Calculated properties

Q: What does optB88-vdW//rev-vdW-DF2 give for the elementary step RuF$_2$* + H* → RuF* + HF* on Al/Ru-terminated RuAl(110) (remark: this method puts whole depositions too far uphill)?
A: The energy of reaction with all species adsorbed separately is 1.21 eV.

Task: estimate the optB88-vdW//rev-vdW-DF2 result for the reaction N2H4* → 2 NH2* on Mo(321) precovered with 7.2 Cl per nm² (1.11 nm² cell) (remark: not checked against measurements).
Answer: energy of reaction with all species adsorbed separately -2.65 eV

Task: estimate the r2SCAN+rVV10//rev-vdW-DF2 result for the reaction Ni(Me-amd)2* + H* → Ni(Me-amd)* + HMe-amd* on Al-terminated Ni2Al3(10-11) (HMe-amd: N,N'-dimethylacetamidine, Me-amd: N,N'-dimethylacetamidinate) (remark: this method puts whole depositions too far uphill).
Answer: energy of reaction with all species adsorbed separately -0.59 eV

Q: What does PBE0-D3(BJ) on r2SCAN+rVV10 geometries give for the reaction Nb-O + HCl → Nb-Cl + H-O of one molecule with one Nb-O bond in amorphous phase of Nb$_2$O$_5$ (average of 2 typical bonds) (remark: the same calculation in r2SCAN+rVV10 missed its lab check on reaction energies; a learned potential made the glass; the search is unsure in glasses with a metal; many such bonds gave no path; at some sites the attacked bond doesn't fully break; at some sites it includes a lasting rearrangement of the glass)?
A: The reaction energy relative to the gas-phase molecule and the pristine glass (negative = exothermic) is 0.24 eV.

Task: estimate the optB88-vdW//rev-vdW-DF2 result for *N$_2$O → *NO + *N on Ru(0001) predosed with oxygen to 9.8 atoms nm⁻² (slab cell with a surface area of 1.02 nm²) (remark: not checked against measurements).
Answer: energy of reaction with all species adsorbed separately -0.87 eV

Q: What does HSE06-D3(BJ)//r2SCAN+rVV10 with a ωB97M-V cluster correction give for the etch step (*Si)(*SiH)2Si• + SF4(g) → (*Si)(*SiH)2SiF + SF3(g) (the dangling bond taking F from SF4) on Si(110) surface with each topmost Si atom bonded to one H atom (A$_{cell}$ = 1.25 nm²) (remark: not checked against measurements; a structure isn't fully relaxed)?
A: The overall reaction energy (isolated reactants to isolated products) is -1.71 eV.

Q: What does rev-vdW-DF2 give for the reaction ZrBr* + H* → Zr* + HBr* on Si-terminated ZrSi2(021) (axes c < a < b) (remark: this method puts whole depositions too far uphill)?
A: The energy of reaction with all species adsorbed separately is 2.61 eV.

Q: What does optB88-vdW//rev-vdW-DF2 give for the dissociation of adsorbed CHCHCCHCHCHCO into adsorbed CHCHCCHCHCHC and O on Rh(100) (remark: not checked against measurements)?
A: The energy of reaction with all species adsorbed separately is 0.37 eV.

Q: What does r2SCAN on r2SCAN+rVV10 geometries give for the reaction Ti-O + H2S → Ti-SH + H-O of one molecule with one Ti-O bond in amorphous TiO2 (at one 1.88 Å bond picked for a low transition state, with the attacked Ti bonded to 6 O, and the leaving O to 3 Ti at angles of 94° and 131° to the bond) (remark: the same calculation in r2SCAN+rVV10 missed its lab check on reaction energies; a learned potential made the glass; other bonds change too; the search is unsure in glasses with a metal; the attacked bond doesn't fully break; includes a lasting rearrangement of the glass)?
A: The reaction energy relative to the gas-phase molecule and the pristine glass (negative = exothermic) is 0.72 eV.

Q: What does RPBE//rev-vdW-DF2 give for the dissociation of adsorbed CH$_3$CCHC into adsorbed CH$_2$CCHC and H on Ir(100) (remark: not checked against measurements)?
A: The energy of reaction with all species adsorbed separately is 0.05 eV.

Q: What does optB88-vdW//rev-vdW-DF2 give for the reaction Al(CH3CH(CH2)CH3)2(Me-amd)* → Al(CH3CH(CH2)CH3)(Me-amd)* + CH3CH(CH2)CH3* on Al/Cu-terminated η2-CuAl(001) (axes b < c < a) (Me-amd: N,N'-dimethylacetamidinate) (remark: this method puts whole depositions too far uphill)?
A: The energy of reaction with all species adsorbed separately is -0.98 eV.

Task: estimate the rev-vdW-DF2 result for the decomposition of SiH$_3$CH$_3$* to SiH$_2$CH$_3$* + H* over silicon-terminated TaSi$_2$(10$\bar{1}$2) with preadsorbed bromine (7.9 atoms/nm²) (slab cell with a surface area of 1.53 nm²) (remark: not checked against measurements; the surface itself rearranges; an adsorbed state may be short-lived; the layer rearranges into a higher form than its reference, and a lower one may exist; the layer has a lower arrangement that the search missed; may include a further rebuilding of the surface).
Answer: energy of reaction with all species adsorbed separately 0.31 eV

Task: estimate the RPBE//r2SCAN+rVV10 result for the etch step (*Ge)SiH2(OH) → *GeH + SiH(OH)(g) (SiH(OH) leaving) on Ge(111) surface with each topmost Ge atom bonded to one H atom (A$_{cell}$ = 1.25 nm²) (remark: r2SCAN+rVV10 missed its lab check on desorption).
Answer: reaction energy for infinitely separated products 1.87 eV

Task: estimate the optB88-vdW//rev-vdW-DF2 result for the reaction SiH2Br2* → SiH2Br* + Br* on Si-terminated HfSi(210) (axes b < c < a) (remark: not checked against measurements).
Answer: energy of reaction with all species adsorbed separately -0.56 eV

Q: What does optB88-vdW//rev-vdW-DF2 give for the reaction Ti(N(CH3)2)2Cl2* + H* → Ti(N(CH3)2)2Cl* + HCl* on Si/Ti-terminated Ti5Si3(0001) (remark: this method puts whole depositions too far uphill; the program warned about an electronic state)?
A: The energy of reaction with all species adsorbed separately is 2.39 eV.

Q: What does RPBE//rev-vdW-DF2 give for I atom transfer from adsorbed MoO$_2$I$_2$ to the Si-terminated Mo$_5$Si$_3$(110) surface, leaving MoO$_2$I* (remark: this method puts whole depositions too far uphill)?
A: The energy of reaction with all species adsorbed separately is -0.66 eV.

Q: What does r2SCAN on r2SCAN+rVV10 geometries give for the reaction Si-O + HCl → Si-Cl + H-O of one molecule with one Si-O bond in amorphous phase of Si$_4$O$_5$N$_2$ (min. found across such bonds) (remark: the same calculation in r2SCAN+rVV10 missed its lab check on reaction energies; a learned potential made the glass)?
A: The reaction energy relative to the gas-phase molecule and the pristine glass (negative = exothermic) is -0.24 eV.

Task: estimate the HSE06-D3(BJ)//r2SCAN+rVV10 result for the reaction O-H* + SiH2Me2 → O-SiHMe2* + H2 (first ligand exchange) on hydroxylated monoclinic HfO2(-111), with 2.3 terminal OH and 2.3 bridging OH per nm² (1.31 nm² cell) (remark: not checked against measurements; other bonds change too).
Answer: overall reaction energy ΔE (isolated reactants → isolated products) -0.62 eV, relative energy of the adsorbed product state before desorption (separated reactants = 0) -0.78 eV and ΔE$_{des}$ (gaseous product) 0.15 eV

Task: estimate the ωB97M-V//r2SCAN+rVV10 result for the ligand transfer F* + AlCl(CH3)2 → CH3* + AlFCl(CH3), which hands CH3 to a top Sc atom (originally bonded to 5 F; already with 1 CH3 in place of as many F) on ScF3(100) at its fivefold site (1.62 nm² cell) (remark: not checked against measurements; other bonds change too).
Answer: reaction energy with products still adsorbed, relative to the separated reactants -0.40 eV

Q: What does optB88-vdW//rev-vdW-DF2 give for the reaction Si3H8* → SiH3SiHSiH3* + H* on Ni-terminated δ-Ni2Si(100) (axes b < a < c) precovered with 2.9 CH2CHCH2 per nm² (1.05 nm² cell) (remark: not checked against measurements; the layer rearranges into a higher form than its reference, and a lower one may exist; an adsorbate has partly split; it may split as it lands; an adsorbed state may be short-lived)?
A: The energy of reaction with all species adsorbed separately is -0.08 eV.

Task: estimate the optB88-vdW//rev-vdW-DF2 result for the reaction CH3N(CH2)CH2CH2N(CH3)CH3* → CH3N(CH3)CH2CH2NCH3* + CH2* on Al-terminated NiAl(100) (remark: not checked against measurements).
Answer: energy of reaction with all species adsorbed separately -1.16 eV

Q: What does optB88-vdW//rev-vdW-DF2 give for (CH$_3$)$_3$CNH$_2$* dissociation into CH$_3$C(CH$_3$)CH$_3$* and NH$_2$* on the Hf/N-terminated HfN(100) surface (remark: not checked against measurements)?
A: The energy of reaction with all species adsorbed separately is -0.92 eV.

Task: estimate the r2SCAN+rVV10 result for the etch step (*N)2(*NH)Si(NH2) + HCl(g) → (*N)(*NH)SiCl(NH2) + *NH (HCl breaking the Si-N back bond (to *N)) on NH$_2$/NH-terminated a-Si$_3$N$_4$ (4.3 NH$_2$ nm⁻², 4.3 NH nm⁻²) (Si center with Si-N distances of 1.71, 1.71, 1.81 and 1.85 Å before reaction, 1.85 Å bond cleaved, 1.16 nm² simulation cell) (remark: not checked against measurements; its edge-sharing tetrahedra may be unusually reactive; one patch of a glass that a learned potential made; one site of one small amorphous model; the surface is metastable, as it has a lower form).
Answer: reaction energy ΔE$_r$ (product relative to isolated reactants) -1.81 eV

Q: What does r2SCAN+rVV10 give for the reaction O-H* + TiCp(NMe2)3 → O-Ti(C5H5)(NMe2)2* + HNMe2 (first ligand exchange) on hydroxylated α-Al$_2$O$_3$(0001) with 15.3 bridging OH per nm² (A$_{cell}$ = 1.37 nm²) (remark: not checked against measurements; other bonds change too)?
A: The overall reaction energy ΔE (isolated reactants → isolated products) is -0.17 eV.

Task: estimate the rev-vdW-DF2//r2SCAN+rVV10 result for the reaction SiF4(g) → SiF3* + F* (dissociative adsorption) at two neighbouring top atoms (bare Si and bare Si) on 4H-SiC (0001) surface with the remaining sites H-covered (in-plane supercell area 0.98 nm²) (remark: not checked against measurements; its electronic state is in doubt).
Answer: ΔE$_{rxn}$ from the separated reactants to the product -2.87 eV

Task: estimate the r2SCAN+rVV10//rev-vdW-DF2 result for the surface step OC(O)CHC(O)O* + O* → OC(O)CC(O)O* + OH* on the (111) face of platinum (remark: not checked against measurements).
Answer: energy of reaction with all species adsorbed separately 0.29 eV

Task: estimate the ωB97M-V//r2SCAN+rVV10 result for the reaction O-H* + O-TaCl4* → (O)2TaCl3* + HCl (later ligand exchange; following O-H* + TaCl5 → O-TaCl4* + HCl; the grafted Ta is bonded to one O of the surface; one surface proton has also moved) on amorphous Ta$_2$O$_5$ with 4.7 OH groups per square nanometer (in-plane supercell area 1.27 nm²) (remark: not checked against measurements; may be largely strain; one patch of a glass that a learned potential made).
Answer: energy of reaction to the separated products 0.43 eV and reaction energy, final state = products on the surface before desorption 0.45 eV

Task: estimate the optB88-vdW//rev-vdW-DF2 result for the reaction Co(tmeda)Cl$_2$* + SiH$_3$* → Co(tmeda)Cl* + SiH$_3$Cl* on Si-terminated CoSi$_2$(111) (tmeda: tetramethylethylenediamine) (remark: this method puts whole depositions too far uphill).
Answer: energy of reaction with all species adsorbed separately 0.23 eV

Q: What does optB88-vdW//rev-vdW-DF2 give for the surface step MoCl$_4$* + SiI$_3$* → MoCl$_3$* + SiClI$_3$* at Si-terminated MoSi$_2$(10$\bar{1}$1) in its hexagonal phase (remark: this method puts whole depositions too far uphill; the surface itself rearranges; an adsorbate has partly split)?
A: The energy of reaction with all species adsorbed separately is 0.17 eV.

Task: estimate the optB88-vdW//rev-vdW-DF2 result for the reaction SiHOCH(CH3)2* → SiOCH(CH3)2* + H* on Si/Ti-terminated C54-TiSi2(131) (axes a < b < c) (remark: not checked against measurements).
Answer: energy of reaction with all species adsorbed separately 0.00 eV

Task: estimate the RPBE//rev-vdW-DF2 result for the elementary step *CHCCC → *CCCC + *H over Sc/Si-terminated ScSi(010) (lattice parameters ordered c < a < b) (remark: not checked against measurements).
Answer: energy of reaction with all species adsorbed separately 0.02 eV

Task: estimate the r2SCAN+rVV10 result for the etch step H(g) → H (on the site's neighbour Ge), with the surface's Ge-Ge parted (the first reaction of H• near the Ge-Ge back bond of (*Ge)(*Si)(*SiH)GeH) on Si$_{0.5}$Ge$_{0.5}$(100)-(2×1):H (one H per dimer atom) (near the site: one Ge that starts bonded to Si at 2.38, Ge at 2.44, Ge at 2.44 and Ge at 2.46 Å, 1.22 nm² cell) (remark: not checked against measurements; one random arrangement of the alloy).
Answer: reaction energy ΔE$_r$ (product relative to isolated reactants) -1.04 eV